We ran r2SCAN+rVV10 on a neutral Zn atom on Al's site in clean AlN(10-10) (1.23 nm² cell) (remark: this method missed its lab check; a carrier lies partly on the slab's underside) and found that its E_seg (layer 6 → top layer), negative if favorable is -1.60 eV, its E_seg (layer 6 → layer 2), negative if favorable is -0.05 eV, its total-energy difference E_3rd layer − E_6th layer is -0.38 eV and its segregation energy to the 4th atomic layer from the 6th (negative = energetically favored) is -0.20 eV.

We ran ωB97M-V//r2SCAN+rVV10 on a neutral Si atom on Ge's site in Ge(110):Cl (1.36 nm² supercell) (remark: r2SCAN+rVV10 missed its lab check; includes the strain of a crowded layer) and found that its E_seg (layer 6 → top layer), negative if favorable is -0.48 eV, its E_seg (layer 6 → layer 2), negative if favorable is -0.07 eV, its total-energy difference E_3rd layer − E_6th layer is -0.01 eV and its segregation energy to the 4th atomic layer from the 6th (negative = energetically favored) is 0.00 eV.

We ran r2SCAN+rVV10 on a neutral In atom on Si's site in H-covered Si(110) (1.25 nm² cell) (remark: this method missed its lab check) and found that its segregation energy from the sixth atomic layer to the top atomic layer (negative if favourable) is 0.14 eV, its segregation energy from the sixth atomic layer to the second atomic layer (negative if favourable) is -0.11 eV, its segregation energy from the sixth atomic layer to the third atomic layer (negative if favourable) is -0.02 eV, its segregation energy from the sixth atomic layer to the fourth atomic layer (negative if favourable) is -0.02 eV and its segregation energy from the sixth atomic layer to the top atomic layer, with that site's H gone to the gas as ½ H2 (negative if favourable) is -0.45 eV.

We ran HSE06-D3(BJ)//r2SCAN+rVV10 on a neutral Zn atom on Ga's site in clean GaP(001)-(2×4) in the mixed-dimer model (2.36 nm² supercell) (remark: r2SCAN+rVV10 missed its lab check; its electronic state is in doubt) and found that its E_seg (layer 6 → top layer), negative if favorable is -0.03 eV, its segregation energy from the sixth atomic layer to the second atomic layer (a fourfold site next to one cation) (negative if favourable) is -0.20 eV, its segregation energy from the sixth atomic layer to the second atomic layer (a fourfold site next to two cations) (negative if favourable) is -0.30 eV, its segregation energy from the sixth atomic layer to the second atomic layer (a threefold site next to one cation) (negative if favourable) is -0.57 eV and its segregation energy to the 4th atomic layer from the 6th (negative = energetically favored) is -0.33 eV.

When a neutral Si atom on Ga's site in clean GaN(10-10) (1.32 nm² cell) is calculated with RPBE//r2SCAN+rVV10 (remark: r2SCAN+rVV10 missed its lab check; the reference has a trapped carrier, so it depends on that one's depth), the E_seg (layer 6 → top layer), negative if favorable is -0.13 eV, the E_seg (layer 6 → layer 2), negative if favorable is -1.07 eV, the total-energy difference E_3rd layer − E_6th layer is -0.23 eV and the segregation energy to the 4th atomic layer from the 6th (negative = energetically favored) is -0.31 eV.

When a neutral C atom on N's site in clean AlN(10-10) (1.23 nm² cell) is calculated with HSE06-D3(BJ)//r2SCAN+rVV10 (remark: r2SCAN+rVV10 missed its lab check), the E_seg (layer 6 → top layer), negative if favorable is -0.99 eV, the E_seg (layer 6 → layer 2), negative if favorable is -0.44 eV, the total-energy difference E_3rd layer − E_6th layer is -0.30 eV and the segregation energy to the 4th atomic layer from the 6th (negative = energetically favored) is -0.09 eV.

When a neutral C atom on As's site in clean AlAs(110) (1.36 nm² cell) is calculated with HSE06-D3(BJ)//r2SCAN+rVV10 (remark: r2SCAN+rVV10 missed its lab check; its electronic state is in doubt; may include the trapping of the dopant's carrier), the E_seg (layer 6 → top layer), negative if favorable is -0.31 eV, the E_seg (layer 6 → layer 2), negative if favorable is -0.54 eV, the total-energy difference E_3rd layer − E_6th layer is -0.13 eV and the segregation energy to the 4th atomic layer from the 6th (negative = energetically favored) is -0.06 eV.

We ran RPBE//r2SCAN+rVV10 on a neutral O atom on N's site in clean InN(10-10) (1.61 nm² cell) (remark: r2SCAN+rVV10 missed its lab check) and found that its E_seg (layer 6 → top layer), negative if favorable is -0.66 eV, its E_seg (layer 6 → layer 2), negative if favorable is 0.14 eV, its total-energy difference E_3rd layer − E_6th layer is -0.24 eV and its segregation energy to the 4th atomic layer from the 6th (negative = energetically favored) is 0.00 eV.

When a neutral Ge atom on In's site in clean InP(001)-(2×4) in the mixed-dimer model (2.77 nm² supercell) is calculated with RPBE//r2SCAN+rVV10 (remark: r2SCAN+rVV10 missed its lab check), the E_seg (layer 6 → top layer), negative if favorable is -0.44 eV, the segregation energy from the sixth atomic layer to the second atomic layer (a fourfold site next to one cation) (negative if favourable) is -0.50 eV, the segregation energy from the sixth atomic layer to the second atomic layer (a fourfold site next to two cations) (negative if favourable) is -0.67 eV, the segregation energy from the sixth atomic layer to the second atomic layer (a threefold site next to one cation) (negative if favourable) is -0.53 eV and the segregation energy to the 4th atomic layer from the 6th (negative = energetically favored) is -0.34 eV.